Computed values

LDA (VWN) run on PbAlTe3 [P-31m] finished: theoretical band gap = 0.00 eV
r2SCAN run on Cu2InGaSe2S2 [Fmm2] finished: hole mass (harmonic mean over directions) = 0.268 m_e, highest zone-centre vibration of the computed cell = 328.7 cm⁻¹, energy of mixing from Cu2InGaS4 and Cu2InGaSe4 in the I-42m structure = 7.098 meV/atom